CoO(OH) (space group No. 31)
functional: r²SCAN+rVV10
static dielectric constant: 13.5

chalcopyrite CuBS2
functional: HSE06
static dielectric constant: 8.0

barium titanium phosphide Ba4TiP4 (space group No. 218)
functional: r2SCAN
static dielectric constant: 18.6

cadmium zirconium fluoride CdZrF6 (space group No. 148)
functional: r²SCAN+U
static dielectric constant: 6.3